First-principles data

Li at the Al position complexed with Zn at the Al position in 2H-AlN (charge 0, spin 3/2, about Cs symmetry, nucleus: Al with 4 N at 1.86 to 1.89 Å, 3.82 Å from the atom with the most spin, mean of 2 alike) was studied in HSE06 (remark: the isotropic part lacks core polarization), where its isotropic ²⁷Al hyperfine coupling a equals -8.84 MHz and its axial ²⁷Al hyperfine coupling b (A∥ = a + 2b) equals 0.32 MHz.